OH- and NH-terminated β-Si₃N₄(0001) (6.0 OH/nm², 6.0 NH/nm²), inhibitor layer of trimethoxy(propyl)silane (bound by Si(nPr)(OMe)3 + H* → SiC5H13O2* + CH4O), surface cell area 1.50 nm²; HSE06-D3(BJ)//r2SCAN+rVV10 (remark: r2SCAN+rVV10 missed its lab check on layers' densities and losses; the slab has a lower form; this layer may not form); saturation coverage, until sites run out or further molecules gain over 0.5 eV less than the first: 2.0 molecules per nm²